Computed values

When the (112) As2Ge2Hf2Zn surface (P-4m2, no. 115) is calculated with DFT-r2SCAN, the surface energy per unit area is 1.13 J/m^2.
When the (100) O4SnTi surface (I-4m2, no. 119) is calculated with DFT-r2SCAN, the surface energy per unit area is 0.98 J/m^2.
When the (11-20) surface of Cs2Rb3KTa2O8 (R3) is calculated with DFT-r2SCAN, the surface energy per unit area is 0.24 J/m^2.
We ran DFT-r2SCAN on the (211) HMg2Pt surface (I4/mcm, no. 140) and found that its surface energy per unit area is 1.12 J/m^2.
When the (111) Co7Ge surface (Fm-3m, no. 225) is calculated with DFT-r2SCAN, the surface energy per unit area is 2.02 J/m^2.
When the (010) GeS5Sc2 surface (Imm2, no. 44) is calculated with DFT-r2SCAN (remark: may be polar), the surface energy per unit area is 1.22 J/m^2.
We ran DFT-r2SCAN on the (112) surface of MgCoIn (P42/mmc) and found that its surface energy per unit area is 1.11 J/m^2.
When the (110) surface of Nd2O2(SO4) (C2/c) is calculated with r2SCAN+rVV10, the surface energy per unit area is 1.09 J/m^2.
When the (11-23) As6GaLiSi5 surface (P31m, no. 157) is calculated with DFT-r2SCAN, the surface energy per unit area is 0.50 J/m^2.
We ran DFT-r2SCAN on the (10-17) B2C2Hf3 surface (R-3m, no. 166) and found that its surface energy per unit area is 2.19 J/m^2.
When the (11-21) AlAsGe2Si2 surface (P3m1, no. 156) is calculated with DFT-r2SCAN (remark: may be polar), the surface energy per unit area is 1.22 J/m^2.
We ran DFT-r2SCAN on the (101) Bi8O28Ti5Zr3 surface (P1, no. 1) and found that its surface energy per unit area is 0.88 J/m^2.
We ran DFT-r2SCAN on the (310) In3S4 surface (Cmmm, no. 65) and found that its surface energy per unit area is 0.25 J/m^2.
We ran DFT-r2SCAN on the (31-3) Ni5Si3 surface (C2/c, no. 15) (no spin) and found that its surface energy per unit area is 2.01 J/m^2.
We ran DFT-r2SCAN on the (110) As3S3Tm4 surface (P4mm, no. 99) and found that its surface energy per unit area is 0.77 J/m^2.
When the (11-1) B12Cr2MoNd3 surface (C2/m, no. 12) is calculated with DFT-r2SCAN, the surface energy per unit area is 2.46 J/m^2.